Simulation summary

AuPtSi2Sr (space group I-4m2), keeping the SrAuCuSi2 lattice
functional: WC
electronic density of states near the Fermi level (within about 0.2 eV): 0.479 states/eV per atom